Calculated properties

Q: What does r²SCAN give for In₈Sn (space group I4/mmm, #139)?
A: The volume is 26.5 Å³/atom.

Task: estimate the HISS result for Ba₄SSe₃ (11-20) (space group R-3m, #166) (9.2 Å slab).
Answer: electron affinity 1.58 eV

Q: What does LDA give for a 2D sheet of Zr₂Sn₃S₃Se₇ (space group Cm, #8) (1-layer-thick film)?
A: The calculated band gap is 0.00 eV.

Task: estimate the rVV10 result for a neutral Te vacancy in Pt₂S₂SeTe (space group P2/m, #10) (calculated in a cell of 24 atoms).
Answer: density of states within about 0.4 eV of the Fermi level 0.299 states/eV per atom

Task: estimate the HSE12 result for beta-FeB₄O₇ (remark: doubtful).
Answer: calculated widest gap near the Fermi level 4.930 eV

Task: estimate the HSE12s result for Ta₂Nb₅ (10-11) (space group R-3m, #166) (7.9 Å slab) (remark: doubtful: it includes the strain energy of another functional's geometry).
Answer: surface energy 2.71 J/m2

Q: What does r²SCAN+rVV10 give for KHO (010) (space group P2₁/c, #14) (5.9 Å slab)?
A: The calculated smallest direct gap is 3.399 eV.

Q: What does SOGGA give for a 2D sheet of CuB₂C₈N₈ (space group C2/m, #12) (1-layer-thick film)?
A: The net moment is 0.05 μB/atom.